Simulation summary

When Sc2RuPd (space group P4/mmm, #123) is calculated with r2SCAN meta-GGA, the minimum Sc–Ru interatomic distance is 2.76 Å and the minimum Sc–Pd interatomic distance is 2.85 Å.

We ran r2SCAN meta-GGA on BaCu2Sn2 (space group C2/m) and found that its NN Cu–Cu separation is 2.58 Å, its minimum Cu–Sn interatomic distance is 2.61 Å and its minimum Ba–Cu interatomic distance is 3.34 Å.

When Mn2FePd5 (space group I4/mmm) is calculated with r2SCAN + spin-orbit coupling, the MAE per unit volume is -0.91 MJ/m³, the E_MAE is -0.22 meV per magnetic atom and the total spin magnetisation (μ₀M_spin) is 0.50 T.

We ran r2SCAN meta-GGA on CuGe2P3 (space group Cc, #9) and found that its avg. Bader vol. (Cu) is 14.2 Å^3, its avg. Bader vol. (Ge) is 16.7 Å^3 and its avg. Bader vol. (P) is 22.4 Å^3.